First-principles data

Within optB88-vdW//rev-vdW-DF2, CCHCHCO adsorbed on Ru(0001) (remark: the same calculation in rev-vdW-DF2 missed its lab check) is found to have a formation energy (gas-phase references: CH<sub>4</sub>, H<sub>2</sub>O, H<sub>2</sub>) of 3.69 eV.